compound & symmetry & theory & remark & result \\
\hline
K2MnCl4Br2 & I4/mmm & N12 & doubtful & directionally averaged hole effective mass (harmonic mean) 1.435 m0 \\
C$_{10}$H$_2$F$_4$O$_2$Se & P$\bar{1}$, #2 & OFR2 & - & calculated smallest direct gap 2.929 eV \\
BaAg$_2$PbSi & I4mm, #107 & PBEsol & - & density of electronic states g(E) within roughly 0.2 eV on either side of the Fermi level 0.376 states/eV per atom \\
CdZn$_3$S$_2$Se$_2$ & Pmm2, #25 & LDA & - & E$_{form}$ -0.72 eV per atom \\